First-principles data

Formula	Symmetry	System	measured	Theory	Remark	E_form [eV/atom]
InTiTe2	P4/mmm	-	-	r2SCAN	-	-0.46
Mg4SnSiO8	P3m1	-	-	PBEsol	-	-2.46
CoPd2Cu3Sn6	P3m1	-	-	MACE-MPA-0 (machine-learned potential)	-	-0.18
Sc2Ru3Co	R-3m	-	-	PBEsol	-	-0.34
Sc3RhCo2	I4/mmm	I4/mmm order with 67% unlike pairs	-	PBEsol	-	-0.57
CaRhIn	Pnma	-	-	vdW-DF-cx	-	-0.54
Ga2In4P5As	P3m1	-	-	PET-OMAD-S (machine-learned potential)	-	-0.23
Rb4AuH3	Fmmm	-	-	r2SCAN	doubtful: it includes the strain energy of another functional's geometry	-0.22
Cr3Fe	P63/mmc	-	-	PET-OMat-S (machine-learned potential)	-	0.30
PtMoO4	P-1	-	-	r2SCAN	-	-1.34
Al4N3P	Amm2	-	-	vdW-DF2	-	-1.15
Mg2Ga	P-62m	-	Mg2Ga (P-62c): formation enthalpy = -27.2 kJ/mol, or -0.0941 eV/atom (derived from measured fusion and liquid mixing enthalpies, fusion and mixing calorimetry)	r2SCAN	-	-0.15
Pd3B2	Imma	-	-	MACE-MPA-0 (machine-learned potential)	-	0.01
La2InTe	R-3m	-	-	LAK	doubtful: it includes the strain energy of another functional's geometry	-1.11
Li7TaO6	R3	-	-	r2SCAN	-	-2.43
SrGeS3	Pm-3m	-	-	r2SCAN	-	-0.90
CdSr2IrO5	Immm	-	-	vdW-DF2	-	-1.92
SrAl2P2	P63/mmc	-	-	HSE06	-	-0.82
LiMg2La	Fm-3m	-	-	PBEsol	-	-0.02
B3AlP3As	Pmm2	-	-	vdW-DF-cx	doubtful: it includes the strain energy of another functional's geometry	-0.23
Ba2NiO2F2	I4/mmm	-	-	optB88-vdW	doubtful: it includes the strain energy of another functional's geometry	-2.90
Sr3Ca3Ge10	C2	-	-	PBEsol	-	-0.55
Mn2Pt2Ni3	Cmmm	-	-	r2SCAN	-	-0.15
VMoO2	R-3m	-	-	SOGGA	-	-1.57
RuCoPbO6	P-31c	-	-	r2SCAN-L	doubtful: it includes the strain energy of another functional's geometry	-1.16
NbAl3	Pmm2	-	NbAl3 (I4/mmm): formation enthalpy = -28.4 kcal/mol (298 K)	r2SCAN	-	-0.27
LaC2	C2/m	-	LaC2 (I4/mmm): formation enthalpy = -0.246 eV/atom (298 K)	PET-OMat-S (machine-learned potential)	-	-0.26
Ba3SrAu2O	Cmme	-	-	PBEsol	-	-1.14
Zr6RuRh	I4/mmm	-	-	PET-MAD-S 1.6 (machine-learned potential)	-	-0.37
Sr2LaNbO6	C2/m	-	-	PBEsol	-	-3.08
Y5PAs4	Immm	-	-	PET-MAD-S 1.6 (machine-learned potential)	-	-1.84
RbHg4Bi3	P4/mmm	-	-	HSE06	doubtful: it includes the strain energy of another functional's geometry	-0.09